At the HSE06 (partly with r2SCAN force constants) + T-matrix and Boltzmann transport level, C on O's site in α-Al2O3 [R-3c] (charge -1, 1 unpaired electron, no free-carrier scattering, 1e20 defects/cm³) (remark: the same calculation in r2SCAN missed its lab check on dopants that give free carriers; the defect's scattering is probably a little low; leaves out scattering by the defect's spin or reorientation) shows an in-plane (⊥ c) lattice thermal conductivity at room temperature of 34.3 W/m·K and a c-axis lattice thermal conductivity κ$_L$ at room temperature of 35.9 W/m·K.